DFT results

[SevenNet-0 (machine-learned potential)] TiPtNiZn [I-4m2], -1.5% uniaxial strain along [100] (remark: without LO-TO splitting): maximum zone-center phonon frequency (no LO-TO splitting) = 184 1/cm
[rVV10] Hf2SnS4Se2 [P-3m1, trigonal] (remark: without LO-TO splitting): maximum zone-center phonon frequency (no LO-TO splitting) = 308 1/cm
[r²SCAN] TiV2MoO6 [R3, rhombohedral], -1.2% (11-20) biaxial strain (remark: doubtful; without LO-TO splitting): maximum zone-center phonon frequency (no LO-TO splitting) = 632 1/cm
[PET-OMat-S (machine-learned potential)] Rh6CuNiAl4 [I4/mmm, tetragonal] (remark: without LO-TO splitting): maximum zone-center phonon frequency (no LO-TO splitting) = 355 1/cm
[r²SCAN] HfMnPt2 [I4/mmm, tetragonal] (remark: without LO-TO splitting): maximum zone-center phonon frequency (no LO-TO splitting) = 217 1/cm
[rigid-ion Morse (force field)] magnesium metastannate [P21/m, monoclinic], uniaxial strain ∥ [010]: -1.6% (remark: without LO-TO splitting): maximum zone-center phonon frequency (no LO-TO splitting) = 784 1/cm
[GGA-PBEsol] CaInN [P4/nmm, tetragonal], lattice parameters set to SrInN values (remark: without LO-TO splitting): maximum zone-center phonon frequency (no LO-TO splitting) = 609 1/cm
[EAM (force field)] FeNi4 [Immm, orthorhombic], -1.5% (100) biaxial strain (remark: without LO-TO splitting): maximum zone-center phonon frequency (no LO-TO splitting) = 453 1/cm